RbLiScIn3Te6 (space group R3m)
functional: r2SCAN
shear modulus: 20 GPa
Young's modulus: 51 GPa

Mg3V2O8 (space group R-3m)
functional: r2SCAN
volumetric mass density: 3.53 g/cm³
formation energy with respect to competing phases: 19 meV per atom
E_coh: 5.68 eV atom⁻¹
measured: Mg3V2O8 (orthorhombic, Cmce): density 3.473 g/cm³ (calculated from X-ray cell)

Sc2OS (space group R3m)
functional: r2SCAN
magnetic moment per atom: 0.00 Bohr magnetons per atom

HfCu3 (space group Fm-3m)
functional: r2SCAN
ΔEf: -0.09 eV atom⁻¹

ZnAl2SnN4 (space group Pc)
functional: HSE06 with spin-orbit coupling where it matters, averaged at 300 K, over all directions
average effective mass of holes with the HSE06 hybrid functional: 2.15 m_0

TiSnSi2Se6 (space group R3)
functional: r²SCAN+rVV10
volumetric mass density: 4.67 g/cm³
E_coh: 4.09 eV atom⁻¹

ZnBeTe2 (space group Pmc21), temperature: 300
functional: Boltzmann equation in PET-MAD, on a structure that the potential relaxed and DFT didn't
relative coherence contribution to the lattice thermal conductivity at room temperature (BTE, machine-learned potential): 0.25 %
proportion of heat-carrying phonon scattering due to 4-phonon interactions at room temperature (Peierls-Boltzmann equation, machine-learning force field): 8.9 %
thermal-conductivity-weighted median phonon mean free path at room temperature from the BTE with a machine-learning interatomic potential: 219.0 nm
lattice thermal conductivity κa at room temperature (Boltzmann transport, ML potential): 19.75 W/m-K
lattice thermal conductivity κb at room temperature from BTE calculations with an ML potential: 16.50 W/m-K
lattice contribution to the c-axis thermal conductivity at room temperature from Boltzmann transport theory with a machine learning potential (MLP): 16.65 W/m-K

RuB4 (space group P4_2/nmc)
functional: HSE06
theoretical min. direct gap: 2.54 eV
theoretical band gap in the presence of spin-orbit coupling: 2.38 eV
volumetric mass density: 6.25 g/cm³
formation energy with respect to competing phases: 143 meV per atom

TiTaReOs (space group R-3m), (11-20) surface
functional: r2SCAN
work function φ: 4.80 eV

RbKBi2O6 (space group Fm-3m)
functional: r2SCAN
volume: 15.1 Å³/atom

Hf2TiN3 (space group I4/mmm)
functional: r2SCAN
ΔEf: -1.90 eV atom⁻¹

Pb2TiO3(TeO3) (space group R3)
functional: HSE06
electronic part of the relative permittivity (εel): 5.11
lowest optical phonon frequency at Γ: 47 cm-1
maximum zone-center phonon frequency with LO-TO splitting: 789 cm-1

LuTiTaO6 (space group Pna2_1)
functional: HSE06
magnetic moment per atom: 0.00 Bohr magnetons per atom

RaSrGe (space group Pnma), temperature: 300
functional: r2SCAN
r2SCAN-BTE phonon thermal conductivity at room temperature, maximised over all directions: 0.96 W/m-K
κL (avg., isotopically pure, 300 K, r2SCAN-BTE): 0.88 W/m-K
4-phonon to total scattering rate ratio for heat-carrying modes (phonon BTE, r2SCAN, 300 K): 13.4 %
phonon MFP at 50% of cumulative κL at room temperature from the Boltzmann transport equation with r2SCAN: 15.7 nm
a-axis lattice thermal conductivity at room temperature (r2SCAN, phonon BTE): 0.73 W/m-K
κph(300 K) parallel to b from the Peierls–Boltzmann equation at the r²SCAN level: 0.96 W/m-K

AlB2 (space group P6/mmm), spin-orbit: if heavy
functional: isotropic Eliashberg theory in r²SCAN
Tc (iso. Eliashberg, r2SCAN, incl. any SOC correction): 2.7 K

KBa3POTe (space group I4mm)
functional: r2SCAN
incompressibility: 31 GPa